Calculated properties

Compound	Method	Remark	Work per unit area to separate the interface into two free surfaces [J/m^2]
Ti3Al (20-21) grown on Li3Sb (110)	r²SCAN+rVV10	this method failed a lab check: work of separation	2.08